DFT results

When Ba substituting for Na in NaC (Immm) (1 in 16) is calculated with r²SCAN (remark: doubtful: the moment doesn't fit the electron count, so bands are partly filled on this k-mesh), the total magnetic moment per cell is 0.520 μ_B and the maximum site-projected spin moment is 0.032 μ_B.
We ran TM on Ti5NbAl6 (Immm, orthorhombic) (remark: doubtful: it includes the strain energy of another functional's geometry) and found that its formation energy per atom is -0.42 eV atom⁻¹.
When a Co-for-Nb substitution in D022 NbAl3 (1/9 substitution) is calculated with GGA-PBEsol, the substitution energy E_sub is 1.58 eV.
When RhNi3 (I4/mmm, tetragonal) is calculated with vdW-DF2, the net spin moment is 0.61 μB/atom.
We ran r²SCAN on a (001) film of BaSr (about 10 Å thick, with Cs for the outermost Ba) and found that its work function Φ is 2.10 eV.
We ran r²SCAN on a Pb-for-Al substitution in InGa3Al2P6 (C222, orthorhombic) (1/4 substitution) and found that its a-axis length is 5.625 angstrom, its b is 16.74 angstrom, its c is 5.594 angstrom, its average distance from the impurity site to the 4 nearest atoms is 2.673 angstrom and its atomic volume change ΔΩ/Ω0 is 3.531 %.
We ran r²SCAN on neutral antisite Ag on the Hf sublattice (next to 9 Ag and 1 Pd) in Hf2PdAg3 (P4mm, tetragonal) (24-atom host supercell, chemical potentials taken from the elemental phases) and found that its formation energy is 0.54 eV.
When TiMo2W3PtAl (P1, triclinic) is calculated with rev-vdW-DF2 (remark: doubtful: it includes the strain energy of another functional's geometry), the energy of mixing ΔE_mix (reference states: TiMo5PtAl and TiW5PtAl, both in space group Pmm2) is 1.817 meV/atom.
We ran HSE12s on the (11-20) surface of AgInSn (R3m) (8.4 Å film) and found that its DOS within ~0.2 eV of EF is 0.323 states/eV per atom.
We ran EAM (force field) on Ta2MoCo (P4/mmm, tetragonal) and found that its bulk modulus is 182 GPa.
We ran HSE06+D3(BJ) on Hg substituting for Ga (site 3 of 5) in In3Ga5TeSe7 (P3m1) (1 in 15) (remark: doubtful) and found that its theoretical largest eigenvalue gap in the neighborhood of the Fermi level is 0.819 eV, its total magnetic moment per cell is 0.000 μ_B and its maximum site-projected spin moment is 0.000 μ_B.
When a Pb-for-Ge substitution in SrRh2SiGe (I4mm, tetragonal) (1/5 substitution) is calculated with r2SCAN+SOC, the substitution energy E_sub is 1.23 eV.
We ran WC on Ga substituting for In in ScInMn2O6 (R3) (1 in 4) and found that its theoretical largest eigenvalue gap in the neighborhood of the Fermi level is 0.757 eV and its theoretical gap between the highest occupied and lowest unoccupied levels is 0.183 eV.
We ran r²SCAN on an O-for-F substitution (site 3 of 4) in SrY2F8 (C2, monoclinic) (1/24 substitution) and found that its theoretical gap between the highest occupied and lowest unoccupied levels is 2.479 eV.
When Y5NiAu4(110) surface (P4/mmm, tetragonal) (film thickness 7.5 Å) is calculated with r²SCAN, the γ_surf is 1.10 J/m^2.
We ran r²SCAN on Sr4IrO6 (R-3c, rhombohedral) and found that its maximum site-projected spin moment is 0.516 μ_B.
When the neutral Te self-interstitial in CuHgInTe3 (Cm, monoclinic) (36-atom host supercell, chemical potentials taken from the elemental phases) is calculated with rev-vdW-DF2 (remark: doubtful: it includes the strain energy of another functional's geometry), the formation energy is 2.09 eV.
We ran GGA-PBEsol on the (110) surface of CoPtNi3 (I4mm) (5.5 Å film) and found that its work function Φ is 5.17 eV.
When a S-for-B substitution in Cr2B (I4/mcm, tetragonal) (1/8 substitution) is calculated with HSE, the substitution energy E_sub is 1.58 eV.
We ran HSE on Zr2AgIn(110) surface (P4/mmm, tetragonal) (film thickness 4.4 Å) and found that its theoretical band gap is 0.00 eV.
We ran r²SCAN on TlCdAsBr6 (P312, trigonal) and found that its theoretical largest eigenvalue gap in the neighborhood of the Fermi level is 2.721 eV and its theoretical gap between the highest occupied and lowest unoccupied levels is 2.721 eV.
We ran LDA on Mn5Al8 (R3m, rhombohedral) (remark: doubtful: it includes the strain energy of another functional's geometry) and found that its formation energy per atom is -0.22 eV atom⁻¹. As measured, it has a formation enthalpy of -40.8 kcal/mol (298 K).
When SrPd4Si (Pmma, orthorhombic) is calculated with HSE03, the DOS within ~0.4 eV of EF is 0.270 states/eV per atom.
We ran GGA-PBEsol on La2Pd6In (P-3m1) and found that its formation energy per atom is -0.72 eV atom⁻¹.